Simulation summary

a-HfO₂ functionalized with OH at 6.7 groups/nm², surface Hf atom (bonded to 6 O, and to O of the adsorbate; 3.1 Å below the adsorbate-free surface's top heavy atom; one of 2 alike) beside adsorbed atomic O, coverage 0.84 × 10¹⁴ cm⁻² by HSE06 ΔSCF on r²SCAN+rVV10 geometries (remark: its lab check passed, but had no case like this; one small patch, and a learned potential made the glass; a bond of the surface opens; less sure for a transition metal in a compound) -> hafnium 4f7/2 core-electron binding energy shift (ΔCEBE) from the same level in the substrate 0.27 eV
α-cristobalite SiO2(101) with 4.9 single silanols per nm², Hf atom (in C12H14Hf; bonded to 10 C, and to O of the surface) of the adsorbed product of the step O-Hf(MeCp)2(OMe)* + H → O-Hf(MeCp)2* + MeOH (earlier: Hf(MeCp)2Me(OMe) binds at O-H and loses Me as CH4), coverage 0.61 per nm² by PBEsol ΔSCF on r²SCAN+rVV10 geometries (remark: not checked against measurements; the product may have lower forms; about the mean of a spin-split line; less sure for a transition metal in a compound) -> core-level Hf 4f7/2 binding-energy shift (relative to Hf bonded to O and 11 C in gaseous Hf(MeCp)2Me(OMe)) 0.02 eV